amorphous InGaZnO4 cooled from the melt at 270 K/ps, Ga atom (bonded to 5 O; 3.36 Å from the defect) at an O vacancy (charge +2; the missing O was bonded to 2 Ga and 1 Zn; nearest metals Ga at 2.1 Å, Ga at 2.7 Å, Zn at 2.7 Å, Ga at 3.4 Å and Zn at 3.9 Å) | DFT-r2SCAN (remark: not checked against measurements; a learned potential made the glass; without the cell's charged background, about 0.2 eV higher per unit of positive charge; with the core hole its sign may differ) | Ga 1s XPS binding energy shift (initial-state approximation) referenced to the mean of all Ga sites in the defect-free film: 0.18 eV | initial-state chemical shift of the Ga 1s XPS binding energy from the same atom's defect-free value: 0.33 eV